Simulation summary

At the r2SCAN on r2SCAN+rVV10 geometries level, intact adsorbed SiCl2 on bare NiSi(010), in the setting Pnma, whose b is the shortest axis (coverage 0.89 per nm²) (remark: the thin slab distorts; the surface is metastable, as it has a lower form; at best metastable, as a reacted form is lower) shows a work function after adsorption of 4.94 eV.

According to r2SCAN+rVV10, a Na adatom on Pt(100) (remark: this method missed its lab check on barriers) has a hopping barrier along the easiest diffusion direction of 0.173 eV.